## the reaction BF3* → BF2* + F* on Mo(110)
RPBE//rev-vdW-DF2 results
activation barrier from the adsorbed reactant: 0.40 eV
energy of the transition state relative to the gas-phase reactant: 0.45 eV

## dissociation of adsorbed CH2NH into adsorbed CH2N and H on Rh(111)
optB88-vdW//rev-vdW-DF2 results
remark: the same calculation in rev-vdW-DF2 missed its lab check
activation barrier from the adsorbed reactant: 1.07 eV
energy of the transition state relative to the gas-phase reactant: -0.57 eV

## MoSi2(110) surface step HCN(a) → CN(a) + H(a) (tetragonal phase, Mo/Si-terminated)
RPBE//rev-vdW-DF2 results
remark: a much lower path may exist
activation barrier from the adsorbed reactant: 1.49 eV
energy of the transition state relative to the gas-phase reactant: 0.01 eV

## the reaction Al(CH2CHCH2)* → Al* + CH2CHCH2* on Al/Rh-terminated RhAl(110)
RPBE//rev-vdW-DF2 results
activation barrier from the adsorbed reactant: 1.16 eV

## the reaction NiH(tmeda)Cl* → Ni(tmeda)Cl* + H* on Al/Ni-terminated NiAl(110), tmeda: tetramethylethylenediamine
optB88-vdW//rev-vdW-DF2 results
remark: the same calculation in rev-vdW-DF2 missed its lab check; further bonds break past the saddle
activation barrier from the adsorbed reactant: 0.54 eV

## decomposition of adsorbed CH2OH to adsorbed CH2 and adsorbed OH on the Ni(111) surface
optB88-vdW//rev-vdW-DF2 results
remark: the same calculation in rev-vdW-DF2 missed its lab check
activation barrier from the adsorbed reactant: 0.63 eV

## decomposition of adsorbed RuO(OH) to adsorbed RuO and adsorbed OH on the Ru(10-11) surface
RPBE//rev-vdW-DF2 results
activation barrier from the adsorbed reactant: 0.66 eV

## dissociation of adsorbed SiH2N(CH3)2 into adsorbed N(CH3)2 and SiH2 on the Si-terminated NiSi2(111) surface
rev-vdW-DF2 results
remark: this method missed its lab check
activation barrier from the adsorbed reactant: 0.31 eV